{"formula": "aluminum (Al)", "sg": "#225", "case": "F_Al–H_i pair (with F off-center), 108 atoms in the defect-free supercell", "xc": "r2SCAN", "remark": "not checked against measurements; may include binding to the vacancy beside F; the interaction reaches far, so further shells and periodic images may matter", "binding energy of the lowest-energy configuration found (positive = attractive) [eV]": 0.468}
{"formula": "gas-phase reaction [FeCl2]2 → 2 FeCl2", "xc": "a collision-limit estimate on ωB97M-V//PBE0-D3(BJ)", "remark": "not checked against measurements; spin-contaminated; a ground state's spin is unsure", "upper bound on log10(k∞/s⁻¹) at 200 °C": 2.4, "upper bound on log10(k∞/s⁻¹) at 300 °C": 5.2, "upper bound on log10(k∞/s⁻¹) at 400 °C": 7.1}
{"formula": "bare m-ZrO2(001) surface", "case": "etch step *Zr + *OH + HF(g) → *Zr-F + H2O(g) (HF turning OH into H2O; once the site has reacted with 1 HF), 1.07 nm² surface cell", "xc": "r2SCAN+rVV10", "remark": "the surface is metastable, as it has a lower form", "length of the newly formed Zr-F bond in the product [Å]": 2.05}
{"formula": "amorphous Al2O3 with 7.2 OH per nm²", "case": "reaction O-H* + InCp → O-In* + CpH (InCp = (cyclopentadienyl)indium), 1.11 nm² cell", "xc": "ωB97M-V//r2SCAN+rVV10", "remark": "r2SCAN+rVV10 missed its lab check on barriers; one patch of a glass that a learned potential made; the adsorbed molecule has a nearly broken bond; the slab has a lower form", "reaction barrier from the adsorbed state [eV]": 1.06}
{"formula": "gaseous MoMeCl3", "case": "name: trichloro(methyl)molybdenum", "xc": "ωB97M-V//ωB97X-D3(BJ)", "ground-state 2S + 1 value": 3}
{"formula": "(21-30) 180° domain wall in wurtzite AlN", "case": "IDB* with kinks 2.5 u.c. apart, migration step = shift of the existing kinks, +2% biaxial strain ⊥ c", "xc": "r2SCAN+rVV10", "remark": "this method missed its lab check", "expansion across the domain wall [pm]": 4}
{"formula": "gaseous TaCl4(NH2)", "xc": "PBE0-D3(BJ)", "smallest Ta-Cl interatomic distance, central atom to ligand [Å]": 2.282, "r_max(Ta–Cl), central atom to ligand [Å]": 2.318, "central-atom-to-ligand Ta-N distance [Å]": 1.941, "IAO atomic charge at the Ta centre [e]": 1.40, "q_Bader(Ta), central atom [e]": 2.66}
{"formula": "tetragonal (P42/nmc) ZrO2 with Y on 3.12% of the cation sites and Ta on 3.12% of the cation sites", "case": "stress-free, one quasi-random Zr30YTaO64 cell", "xc": "r2SCAN+rVV10", "mean Born charge of yttrium [e]": 4.01, "mean Born charge of zirconium [e]": 5.45, "mean Born charge of tantalum [e]": 6.14, "mean Born charge of oxygen [e]": -2.71}
{"formula": "4H-silicon carbide", "case": "Ag interstitial, ground-state configuration along the migration path", "xc": "PBEsol", "remark": "a rival form or path lies close; not checked against measurements", "minimum principal component of the elastic dipole tensor, charge state +1, Fermi level at the valence band maximum (positive for expansion) [eV]": 20.7, "intermediate principal double-force moment of the defect (elastic dipole, positive = expansive), charge +1, Fermi level at the top of the valence band [eV]": 28.2, "elastic dipole tensor, max. principal value (q = +1, EF at VBM, > 0 for expansion) [eV]": 28.2}
{"formula": "gaseous AlH3(py)", "case": "name: trihydrido(pyridine)aluminium", "xc": "PBE0-D3(BJ)//ωB97X-D3(BJ)", "remark": "not checked against measurements", "vertical IP [eV]": 9.20, "adiabatic ionisation energy [eV]": 8.15, "vertical electron affinity [eV]": 0.46, "electron affinity (adiabatic) [eV]": 0.89, "negative-ion vertical detachment energy [eV]": 1.13}
{"formula": "amorphous InGaZnO_x (In/Ga/Zn molar ratio 3/1/1)", "case": "Ga atom (bonded to 4 O at 1.80 to 1.86 Å), no defects, quench #2", "xc": "r2SCAN with semicore states", "remark": "such values missed their lab check; a learned potential made the glass", "C_Q(⁷¹Ga) [MHz]": 27.5}
{"formula": "C2H2 adsorbed on Mo(321)", "xc": "rev-vdW-DF2", "shortest C–Mo bond length between adsorbate and surface [Å]": 2.17, "d_C–H of the adsorbed species [Å]": 1.10, "C–C bond distance in the adsorbate [Å]": 1.43}
{"formula": "the gas-phase reaction CH3C(O)OH + cyclo[CH2SiH2CH2SiH2] → CH3SiH2CH2SiH2OC(CH3)O", "case": "second reactant: a molecular model of a carbosilane ring of two Si; surface modeled: a low-k organosilicate", "xc": "CCSD(T)//ωB97X-D3(BJ)", "remark": "not checked against measurements", "ΔH of reaction at 298 K [kJ mol⁻¹]": -176.3}
{"formula": "gas-phase dissociation AlMe3(NHMe2)⁺ → AlMe2(NHMe2)⁺ + CH3", "xc": "ωB97M-V//ωB97X-D3(BJ)", "remark": "not checked against measurements", "fragmentation energy at 0 K [eV]": 0.51}
{"formula": "dissociation of adsorbed Al(CH3CH(CH2)CH3)(acac) into adsorbed Al(CH3CH(CH2)CH3) and adsorbed acac on the Al/Sc-terminated Al3Sc(111) surface", "case": "acac: acetylacetonate", "xc": "RPBE//rev-vdW-DF2", "remark": "this method puts whole depositions too far uphill", "reaction energy with each species adsorbed separately [eV]": -0.30}
{"formula": "La3Ru8B6", "sg": "Fmmm", "case": "r2SCAN structure, axes a < b < c", "xc": "HSE06", "average Fermi velocity [×10⁵ m/s]": 3.71}
{"formula": "α-AlF3(11-20) surface", "case": "reaction Al* + 3 F* + H(Me2amd)(g) → Al vacancy + AlF2(Me2amd)(g) + HF(g) (Me2amd = N,N'-dimethylacetamidinate) at a top Al atom (originally bonded to 5 F), 1.39 nm² surface cell", "xc": "HSE06-D3(BJ)//r2SCAN+rVV10", "remark": "r2SCAN+rVV10 missed its lab check on which materials etch", "energy change of the overall reaction per etched atom [eV]": 3.43}
{"formula": "amorphous InGaZnO_x (In/Ga/Zn molar ratio 2/1/1)", "case": "O atom (bonded to 3 In and 1 Ga; 3.28 Å from the defect) at an O vacancy (charge 0; the missing O was bonded to 3 In; nearest metals In at 1.7 Å, In at 1.9 Å, In at 2.3 Å, In at 3.1 Å and Ga at 3.3 Å)", "xc": "r2SCAN", "remark": "not checked against measurements; a learned potential made the glass; with the core hole its sign may differ", "initial-state chemical shift of the O 1s binding energy from its mean in the defect-free film [eV]": 0.56, "initial-state oxygen 1s core-electron binding energy minus that of the same atom without the defect [eV]": -0.04}
{"formula": "aqueous cleavage of the Ge-Cl bond of Ge(OH)3-Cl by H2O2 (keeping its O-O bond)", "case": "3 added explicit waters, c(etchant) = 1 mol/L, along the associative path", "xc": "ωB97M-V/SMD//B3LYP-D4", "remark": "this method missed its lab check", "Gibbs energy change ΔG for forming the prereaction complex from the separated reactants at 25 °C [kJ mol⁻¹]": 16.7, "G_rel of the Ge–O bond-forming, H-transfer transition state TS1 (25 °C, zero at separated reactants) [kJ mol⁻¹]": 42.9, "G(adduct intermediate) − G(separated reactants) at 25 °C [kJ mol⁻¹]": 35.5, "Gibbs energy at 25 °C of the second transition state, where the germanium–chlorine bond breaks, referenced to infinitely separated reactants [kJ mol⁻¹]": 51.4, "free energy of the product complex with respect to the isolated reactants at 25 °C [kJ mol⁻¹]": 35.6}
{"formula": "H⁻ + Ga(NH2)2⁺ ion-pair channel of gas-phase GaH(NH2)2 under electron impact", "xc": "ωB97M-V//ωB97X-D3(BJ)", "remark": "not checked against measurements", "thermodynamic threshold (T = 0 K) [eV]": 9.37}
{"formula": "amorphous InGaZnO_x (In/Ga/Zn molar ratio 1/2/1)", "case": "In atom (neighbours O at 2.08, 2.09, 2.16, 2.18 and 2.25 Å; nearest metal Ga at 3.18 Å; 4.52 Å from the defect) at an O vacancy (charge +1; the missing O was bonded to 1 In, 2 Ga and 1 Zn; nearest metals Ga at 1.8 Å, In at 1.9 Å, Ga at 2.5 Å, Zn at 2.6 Å and Ga at 3.8 Å)", "xc": "HSE06 on r2SCAN geometries", "remark": "a learned potential made the glass; this form is never the stable one in HSE06", "integrated s spin density within the atom's PAW sphere [electrons]": 0.003, "p component of the local spin magnetization in the PAW sphere [electrons]": 0.001, "atomic d spin population ρd within the PAW radius [electrons]": 0.000}
{"formula": "amorphous In-Ga-Zn oxide (In:Ga:Zn = 1:3:6)", "case": "Zn atom (bonded to 4 O at 1.93 to 2.02 Å), defect-free, quenched sample 4", "xc": "HSE06 on r2SCAN geometries", "remark": "such values missed their lab check; a learned potential made the glass", "⁶⁷Zn quadrupolar coupling constant C_Q [MHz]": 20.5}
{"formula": "gas-phase dissociative ionization e⁻ + Zr(allyl)Cl3 → Zr(allyl)Cl2 + Cl⁺ + 2 e⁻", "xc": "ωB97M-V//ωB97X-D3(BJ)", "remark": "not checked against measurements", "thermodynamic threshold (T = 0 K) [eV]": 17.41}
{"formula": "gas-phase ion-pair formation e⁻ + BMe2(NCO) → BMe2⁺ + NCO⁻ + e⁻", "xc": "r2SCAN-D4//ωB97X-D3(BJ)", "remark": "not checked against measurements", "thermodynamic threshold (T = 0 K) [eV]": 8.39}
{"formula": "an N dangling bond (backed by three Ga) near the interface of SiO2 on the polar faces of GaN", "case": "0.9 Å into the GaN from interface 2, the N face, (000-1), of GaN against SiO2, total charge +1, reaction: N-H + H on an anion → bare N + H2", "xc": "HSE06 + transition-state theory with a kT/h prefactor", "remark": "one path at one site in one model; more than one step, with one saddle converged; the reactants have a lower arrangement; a lower spin state wasn't relaxed; not checked against measurements", "log10 of the ZPE-corrected forward rate constant in s⁻¹ at 125 °C": -54.8, "log10 of the ZPE-corrected forward rate constant in s⁻¹ at 400 °C": -26.9}
{"formula": "low quartz (silica)", "case": "O vacancy defect next to a Mg substitutional on Si, charge +1, spin 1/2, about C1 symmetry, nucleus: O with 1 Si at 1.57 Å and 1 Mg at 1.80 Å, 3.14 Å from the atom with the most spin", "xc": "r2SCAN on HSE06 geometries", "remark": "HSE06, which gave the structure, may spread the hole too far", "¹⁷O quadrupole coupling constant [MHz]": -2.32, "net unpaired spin inside the atomic Voronoi polyhedron [electrons]": 0.075}
{"formula": "amorphous InGaZnO_x (In/Ga/Zn molar ratio 2/1/2)", "case": "O atom (of a hydroxyl; neighbours Zn at 1.94 Å (which has 4 O), Zn at 2.03 Å (4 O), In at 2.43 Å (6 O); H at 0.973 Å; 0.97 Å from the defect) at interstitial H (charge -1; as a hydroxyl; nearest metals Zn at 2.3 Å, In at 2.5 Å, Zn at 2.5 Å, In at 2.6 Å and Ga at 2.7 Å)", "xc": "r2SCAN ΔSCF", "remark": "a learned potential made the glass; it may ionize in a larger cell; metals trap two of the electrons, and in HSE06 such forms are almost never as stable as charge +1; includes a lasting rearrangement of the glass; without the cell's charged background, about 0.2 eV higher per unit of positive charge", "O 1s binding energy relative to the average for oxygen in the defect-free film [eV]": 1.00}
{"formula": "gas-phase reaction CHCCHCO → CHCCH + CO", "xc": "ωB97M(2)//PBE0-D3(BJ)", "remark": "not checked against measurements", "molar reaction enthalpy at 298 K [kJ mol⁻¹]": 232.9}
{"formula": "bromellite (beryllium oxide)", "case": "Co substitutional on Be", "xc": "DD-RSH-CAM", "Co–O nearest-neighbour bond length for charge +2 [Å]": 1.81, "magnitude of the Co displacement from its lattice site for defect charge +2 [Å]": 0.03, "Co–O nearest-neighbour bond length for charge +1 [Å]": 1.80, "magnitude of the Co displacement from its lattice site for defect charge +1 [Å]": 0.08, "Co–O nearest-neighbour bond length for charge 0 [Å]": 1.88, "magnitude of the Co displacement from its lattice site for defect charge 0 [Å]": 0.03}
{"formula": "amorphous InGaZnO4 (cooled at 270 K/ps)", "case": "Ga atom (bonded to 4 O; 2.92 Å from the defect) at an O vacancy (charge 0; the missing O was bonded to 2 In and 1 Ga; nearest metals In at 1.0 Å, In at 2.2 Å, Ga at 2.9 Å, Ga at 3.4 Å and Zn at 3.7 Å)", "xc": "LAK on r2SCAN geometries", "remark": "such values missed their lab check; a learned potential made the glass; the structure isn't a minimum in HSE06", "C_Q(⁷¹Ga) [MHz]": 27.5}
{"formula": "a-TiO2 with a surface OH coverage of 4.1 per nm²", "case": "reaction Si(nPr)(OMe)3 → Si(nPr)(OMe)2* + OMe* (Si(nPr)(OMe)3 = trimethoxy(propyl)silane), 1.46 nm² supercell", "xc": "r2SCAN+rVV10", "remark": "one patch of a glass that a learned potential made", "length of the new Si-O bond in the product [Å]": 1.67, "length of the new O-Ti bond in the product [Å]": 1.79}
{"formula": "a free-standing (111) film of 5 cation layers cut from cubic P-43m HfO2", "case": "with 1 HF taken up on each face per 44 Å² cell", "xc": "r2SCAN on r2SCAN+rVV10 geometries", "remark": "not checked against measurements; the film left that phase as it relaxed, and what it became depends on the search; the bare film was held to its symmetry", "adsorption energy per HF relative to the bare film (negative if favorable) [eV]": -2.512}